DFT results

Q: What does HSE06 ΔSCF give for an O atom (bonded to 2 Si at 1.62 Å with an angle of 152°; 2.0 Å from the defect's centre; 0.1 Å into the amorphous SiO2 from the interface) at a Si dangling bond (backed by two Si and one O) with added F (charge 0; 0.2 Å into the Si from the interface) in a stack of SiO2/Si(001) (model 3) (remark: atoms' shifts narrowly missed their lab check; one small model of the interface)?
A: The O 1s XPS peak shift toward higher binding energy from the average position inside the amorphous SiO2 before the defect is introduced is -0.79 eV.